DFT results

compound	symmetry	case	functional	remark	result
the gas-phase dissociative electron attachment e⁻ + Ru(EtCp)(CO)2 → Ru(CO)2⁻ + EtCp	-	-	ωB97M-V//ωB97X-D3(BJ)	not checked against measurements	thermochemical threshold at 0 K 2.99 eV
HfZrO4	Pc	C on O's site next to interstitial H, polar orthorhombic phase, Hf and Zr in alternate (001) planes, charge +3, at a 3-fold site of O, C1 symmetry	PBEsol at r²SCAN's lattice	the structure may be metastable in r2SCAN	C–H bond length at the defect 1.113 Å
gas-phase ion-pair formation e⁻ + Hf(NMe2)(OMe) → Hf(OMe)⁺ + NMe2⁻ + e⁻	-	-	ωB97M-V//ωB97X-D3(BJ)	not checked against measurements	thermochemical threshold at 0 K 9.45 eV
Si nitride Si-N scission by HF (Si(NH<sub>2</sub>)<sub>2</sub>(OH)-NHSiH<sub>3</sub> cluster, aqueous phase)	-	3 additional explicit water molecules, 1 M etchant, associative mechanism	r²SCAN-D4/SMD//B3LYP-D4	this method missed its lab check; in ωB97M-V/SMD it lies below a neighboring minimum, so is no barrier from that side	Gibbs free energy of the second transition state (H transfer) relative to the separated reactants at 25 °C -14.6 kJ/mol; free energy of the fifth transition state (hydrogen transfer) with respect to the isolated reactants at 25 °C -36.1 kJ/mol; Gibbs energy of the seventh transition state relative to the separated reactants (Si-N breaks, 25 °C) -25.5 kJ/mol
0.5 ML O(3-fold hollow)/Mo(110)-(2×1)	-	C atom (in C6H13S; bonded to 2 H and 2 C; C-C 1.52 to 1.53 Å) of reacted HexSH (split into C6H13S (on Mo) and H (on Mo)), coverage 0.89 × 10¹⁴ cm⁻²	r²SCAN on r²SCAN+rVV10 geometries	other products may be lower	net Bader charge of the carbon atom in the ground state 0.05 e; final-state partial charge on C from Bader analysis, including the charge of the core hole -1.08 e; Bader electrons gained by the adsorbate upon core-hole creation (overestimates the charge transfer) 0.46
AlH3(N(CH3)3) adsorbed on Al-terminated θ-CuAl2(001) precovered with 1.1 dmap per nm²	-	1.83 nm² cell, dmap: 1-dimethylamino-2-propoxide	optB88-vdW//rev-vdW-DF2	the same calculation in rev-vdW-DF2 missed its lab check on clean surfaces; the surface itself rearranges; the clean surface's cell may differ in width	shift in adsorption energy vs. the clean surface (positive if weaker) 0.09 eV
Si0.5Ge0.5(100)-(2×1), with one H on each dimer atom	-	band of the bend of GeH bonded to two Ge and Si (2 modes per cell) at the reacting site after the step Si-H* + Hf(NMe2)4 → Si-Hf(NMe2)3* + HNMe2, 1.2 nm² cell	DFT (PBEsol)	not checked against measurements; one random arrangement of the alloy; the product may have lower forms	I<sub>IR</sub> per cell (E ⊥ surface) 0.2 km/mol
F loss from MoSF⁺ to give MoS⁺ in the gas phase	-	-	ωB97M-V//ωB97X-D3(BJ)	not checked against measurements	fragmentation energy at 0 K 4.57 eV
a Si dangling bond (backed by two O and one Ge) near the interface of SiO2 on Ge(001)	-	1.1 Å into the amorphous SiO2 from interface 2, total charge 0, reaction: Si• + HF → Si-F + H	HSE06 hybrid DFT	one path at one site in one model; the released atom ends up bonded, not free; not checked against measurements	forward activation energy 0.19 eV
the gas-phase reaction TiCp(OMe)3 + SiH4 → TiCpH(OMe)2 + SiH3(OMe)	-	-	transition-state theory on ωB97M(2)//PBE0-D3(BJ)	not checked against measurements	lg(k′/s⁻¹) at 200 °C and 100 Pa coreactant partial pressure, pseudo-first-order -4.1; lg(k′/s⁻¹) at 300 °C and 100 Pa coreactant partial pressure, pseudo-first-order -3.1; lg(k′/s⁻¹) at 400 °C and 100 Pa coreactant partial pressure, pseudo-first-order -2.4
Zr<sub>4</sub>Al<sub>3</sub>	P6/mmm	migration of a lattice Zr atom into a neighboring V_Zr site, atom leaves Zr site 2e for Zr site 2d, 3.4 Å away, moving by (0.33, 0.67, 0.24) in direct coordinates	PBEsol + a wind-force scattering model	the same calculation in r2SCAN missed its lab check; the calculated sign isn't robust; its sign is often wrong in transition metals	electromigration wind-force coefficient K, Z*<sub>wind</sub> × ρ, with j parallel to the jump vector (negative = force in the direction of electron flow) 63 uOhm cm
gas-phase dissociative electron attachment e⁻ + SnCl3(OiPr) → SnCl2(OiPr)⁻ + Cl	-	-	PBE0-D3(BJ)//ωB97X-D3(BJ)	not checked against measurements	thermochemical threshold at 0 K -0.19 eV
borazine adsorbed on bare Cu(111)	-	molecularly adsorbed at 1.14 per nm²	rev-vdW-DF2	-	shortest N(adsorbate)-Cu(surface) bond length 2.29 Å
amorphous phase of In-Ga-Zn-O with 4:2:3 cation stoichiometry	-	In atom (neighbours O at 2.05, 2.10, 2.14, 2.14 and 2.29 Å; nearest metal Ga at 2.95 Å; 4.74 Å from the defect) at an O vacancy (charge +1; the missing O was bonded to 1 In, 1 Ga and 2 Zn; nearest metals Ga at 1.7 Å, Zn at 2.1 Å, Zn at 2.2 Å, In at 2.4 Å and Zn at 3.5 Å)	HSE06 on r²SCAN geometries	a learned potential made the glass; this form is never the stable one in HSE06	atomic s spin population ρ<sub>s</sub> in the PAW sphere 0.004 electrons; p-orbital spin population in the atom's PAW sphere 0.002 electrons; d-projected spin population within the atomic PAW sphere 0.000 electrons
MoP	P-6m2	free-standing 1.11 nm thick (0001) film, 7 atomic layers, both faces Mo-terminated	RPBE on rescaled r²SCAN geometries	not checked against measurements	formation energy per atom relative to the bulk compound at 0 K (chemical potential of excess atoms taken from molybdenum metal) 0.484 eV atom⁻¹; surface energy per nominal area at 0 K (excess atoms referenced to Mo metal) 2.96 J/m^2
AlMe3 adsorbed on Si(111), with one CH3 on each top Si atom	-	molecularly adsorbed at 0.87 per nm²	HSE06-D3//r²SCAN+rVV10	not checked against measurements; counts from the monomer, though the vapour can be largely dimers	E<sub>ads</sub> (negative for stable adsorption) -0.49 eV
oxygen-deficient Nd-doped rutile TiO<sub>2</sub> (2 Ti-site Nd and 1 O vacancy in 12 f.u.)	-	most stable configuration found, fully relaxed cell, P1 symmetry, parent rutile axes a ≤ b, monodomain response at 0 K and fixed strain	DFT (PBEsol)	the same calculation in r2SCAN+rVV10 missed its lab check; the rutile cell is partly reconstructed; the rutile cell can't hold a distortion that may lower it; the cell is polar, so this may be a frozen ferroelectric's response; undoped rutile TiO2 comes out much too soft	ε<sub>r</sub> along b between E = −1 and +1 MV/cm 56.4; change in b-axis polarization from 0 to 1 MV/cm, for the stiffer sign of the field 4.86 μC/cm²; stored energy density U under an electric field of 1 MV/cm in the less polarizable sense along b 2.43 J/cm³; field-induced polarization at 1 MV/cm along b in the softer sense 4.95 μC/cm²; stored energy density ∫E dP from 0 to 1 MV/cm along b, on the softer side of the P–E curve 2.48 J/cm³
bare Ru(0001)	-	W atom (in Cl3W; bonded to 3 Cl, and to 3 Ru of the surface) of reacted WCl5 (split into Cl3W (on Ru) and 2 × Cl (on Ru)), coverage 0.99 per nm²	r²SCAN on r²SCAN+rVV10 geometries	other products may be lower	net Bader charge of the tungsten atom in the ground state 1.43 e; final-state partial charge on W from Bader analysis, including the charge of the core hole 0.99 e; Bader electrons gained by the adsorbate upon core-hole creation (overestimates the charge transfer) 1.30
amorphous TiO<sub>2</sub> surface with an OH density of 4.1 nm⁻²	-	reaction [C4H9S]* + Ti(NMe2)4 → NMe2* + [C4H9S]Ti(NMe2)3 (Ti(NMe2)4 = tetrakis(dimethylamido)titanium) at a full inhibitor layer of butanethiol (bound by BuSH + OH* → C4H9S* + H2O; 2.7 per nm²), simulation cell cross-section 1.46 nm²	HSE06-D3(BJ)//r²SCAN+rVV10	not checked against measurements; one patch of a glass that a learned potential made	reaction energy from the separated reactants to the separated products 0.38 eV
the gas-phase dissociative electron attachment e⁻ + FeCpH → FeH + Cp⁻	-	-	B2GP-PLYP-D3(BJ)//ωB97X-D3(BJ)	not checked against measurements; spin-contaminated	thermochemical threshold at 0 K 2.14 eV
wurtzite gallium(III) nitride	-	complex of a Ga vacancy and Sc replacing Ga, total spin moment of 2 μB in the +1 charge state and 3 μB in the 0 charge state	HSE06 hybrid DFT	may be a broken-symmetry spin state; the spin is unsure; the pair isn't bound at some charges	charge-state transition level (0/+) referenced to the VBM 0.56 eV; charge-state transition level (0/+) under the CBM 2.65 eV
amorphous In-Zn mixed oxide with a molar In-to-Zn ratio of 1:1	-	Zn atom (neighbours O at 1.89, 1.97, 2.07 and 2.10 Å; H at 1.76 Å; nearest metal In at 3.00 Å; 1.76 Å from the defect) at interstitial H (charge 0; as H on metal; nearest metals Zn at 1.8 Å, Zn at 1.8 Å, In at 2.9 Å, In at 3.0 Å and Zn at 3.2 Å)	r2SCAN meta-GGA	a learned potential made the glass; the structure isn't a minimum in HSE06; this form is never the stable one in HSE06	atomic s spin population ρ<sub>s</sub> in the PAW sphere -0.006 electrons; p-orbital spin population in the atom's PAW sphere 0.004 electrons; d-projected spin population within the atomic PAW sphere 0.075 electrons
the coincidence interface of tetragonal WSi2(110) with Ta-terminated WC-type TaN(0001)	-	matched at 4:9 surface cells, rotated by 0.2°, TaN strained by 3.1% and 2.3%	r2SCAN meta-GGA	not checked against measurements; an idealized interface	work of cleaving inside the WSi<sub>2</sub>, leaving its interfacial layer attached 4.04 J/m^2
amorphous WO<sub>3</sub> surface bearing 4.1 OH groups per square nanometer, a model of the native oxide on W metal	-	MoO2Cl2 adsorbed on a full inhibitor layer of ethanol (bound by EtOH + OH* → C2H5O* + H2O; 3.4 per nm²), less one molecule per cell,, simulation cell cross-section 1.46 nm²	optB88-vdW//r²SCAN+rVV10	not checked against measurements; one patch of a glass that a learned potential made	adsorption energy for molecular (undissociated) adsorption, negative if favourable -0.77 eV
gaseous CoF(CO)2⁻	-	doublet, anion of: dicarbonylfluorocobalt	ωB97X-D3(BJ)	-	Co–F distance 1.843 Å; distance between the central Co atom and a coordinating C atom 1.762 Å; C–Co–C valence angle 95 deg; angle subtended at Co by C and F 133 deg
bilayer of α-In2Se3-type In2S3 (fourfold side up) on α-In2Se3-type In2S3 (fourfold side down) in AbBcA BcAaB stacking	-	stacking written from the bottom layer up, anion sites capitalized	r²SCAN+rVV10	not checked against measurements	VBM relative to the vacuum level above (at 0.39 of the way from Γ to K) -5.660 eV; layer-projected weight of the valence band maximum (VBM) on layer 1 from the bottom 50 %; layer-projected weight of the valence band maximum (VBM) on layer 2 from the bottom 50 %; conduction band edge at Γ with respect to the vacuum level above the slab -4.238 eV; layer 1 character of the conduction-band minimum (bottom layer = 1) 50 %; layer 2 character of the conduction-band minimum (bottom layer = 1) 50 %
methyl-terminated amorphous SiO<sub>2</sub> with residual OH (2.8 Si-CH<sub>3</sub> and 1.4 OH per nm²), a model of SiOCH	-	reaction [C2H3O2]* + RuCpEt(CO)2 → [C2H3O2]Ru(C5H5)Et(CO)* + CO (RuCpEt(CO)2 = dicarbonyl(cyclopentadienyl)(ethyl)ruthenium) at a full inhibitor layer of acetic acid (bound by AcOH + OH* → C2H3O2* + H2O; 0.7 per nm²), 1.45 nm² supercell, gas pressure 10 Pa	transition-state theory on rev-vdW-DF2//r²SCAN+rVV10	not checked against measurements; an unconfirmed saddle; one patch of a glass that a learned potential made; the slab may have a lower form; with estimated vibrations	log10 of the rate constant from the adsorbed state in s⁻¹ at 250 °C -11.1
initially bare NiAl(110), after adsorbing 13.0 O per nm²	-	removal of one surface atom as NiO(g), 0.92 nm² cell	r²SCAN+rVV10	not checked against measurements; a rebuilt layer, which a real surface needn't reach; an upper bound; r2SCAN+rVV10's magnetism here may be an artefact	removal energy at the easiest site found, with any ligands taken from the surface 7.48 eV
H<sub>2</sub>_ads on tungsten (110)	-	-	detailed balance with unit sticking on r²SCAN+rVV10//rev-vdW-DF2	the same calculation in rev-vdW-DF2 missed its lab check on binding energies	log₁₀ of the desorption rate coefficient in s⁻¹ at 200 °C 8.8; log₁₀ of the desorption rate coefficient in s⁻¹ at 300 °C 9.7; log₁₀ of the desorption rate coefficient in s⁻¹ at 400 °C 10.4
thermal ALD of TiAl on Al-terminated γ-TiAl(110) from TiCl4, then Al(N(CH3)2)3, then H2	-	doses: 10 Pa for 2 s then 100 Pa for 10 s then 100 Pa for 10 s, with 5 s purges	a mean-field microkinetic model on RPBE//rev-vdW-DF2 (worse than guessing on published processes)	this model missed its lab check; saturation is unsure, as dense layers rebuild the surface; no growth of TiAl; that may be false, as this functional puts deposition too far uphill	net GPC (Al, 100 °C) -0.090 atoms/nm²; net GPC (Ti, 100 °C) -0.090 atoms/nm²
fluorinated (-111)-oriented slab of monoclinic HfO<sub>2</sub> with 18.3 × 10¹⁴ fluorine atoms per cm²	-	etch step *HfF5 + HCl(g) → *HfF5-Cl + H (on 1 F) (HCl splitting its H-Cl bond), 1.31 nm^2 surface supercell	r²SCAN+rVV10	the surface is metastable, as it has a lower form	ZPE(TS) − ZPE(adsorbed state) -0.03 eV; zero-point contribution to the energy of the transition state above the separated reactants 0.02 eV; ZPE correction to E<sub>ads</sub> before reaction 0.05 eV
surface reaction AlClI<sub>2</sub>_ads → AlI<sub>2</sub>_ads + Cl_ads on RhAl(110), Al/Rh termination	-	-	rev-vdW-DF2	this method missed its lab check; the saddle has no imaginary mode on a rigid slab	saddle-point energy with respect to the gaseous reactant -2.44 eV